DFT results

interstitial O near the a-HfO2/a-Al2O3 interface, a-HfO2, 3.2 Å from interface 2, neighbours 1 Al + 1 Hf + 1 O at q = +2, 1 Al + 2 Hf at q = -2 by HSE06 (remark: one site in one model; this method missed its lab check) → effective correlation energy U for defect charge q = 0 1.13 eV
indium substituting for hafnium near the interface of amorphous HfO2 on amorphous In2O3, 5.4 Å from interface 1 in a-HfO2, coordinated by 7 O by TASK (remark: one site in one model; includes a wider rearrangement of the stack; involves a charge at which the stack's own anions bond to each other; the same calculation in HSE06 missed its lab check) → effective correlation energy U for defect charge q = 0 -0.84 eV